Ca6CBi2 (space group P-3m1), (0001) surface plane / DFT-r2SCAN / work function 2.90 eV
CoPd2Cu (space group P-6m2) / DFT-r2SCAN / shear modulus 62 GPa / Young's modulus 166 GPa
Sc15W8Ru24N12 (space group P-3) / DFT-r2SCAN (remark: the magnetic order is undecided) / largest atomic moment 0.30 μB / magnetisation 0.00 T / size of the spin polarisation at Fermi level 0.00 % / lead of parallel spins over the best other order -3 meV per magnetic atom
Ti3Pd2CdO (space group Fd-3m), start: r²SCAN / G0W0 from r2SCAN / lifetime of electrons at 2 eV by G0W0 2.4 fs / inelastic mean free path of electrons at 2 eV by G0W0 0.2 nm / lifetime of holes at 2 eV by G0W0 4.3 fs / inelastic mean free path of holes at 2 eV by G0W0 0.7 nm / inelastic mean free path of electrons at 5 eV by G0W0 0.3 nm
LaZnGa2AlP4O (space group P6_3mc) / DFT-PBEsol / volume 19.5 Å³ per atom
KSc2ZrO2N2 (space group R-3m) / r2SCAN+rVV10, from the optical spectrum / plasma energy of the free electrons 3.54 eV
Ta2P (space group P6_3/mmc) / DFT-r2SCAN / volume 16.8 Å³ per atom
LiCuAl4 (space group I4/mmm) / DFT-r2SCAN / resistivity at 300 K of a square wire 8 nm wide in r2SCAN 17.0 μΩ cm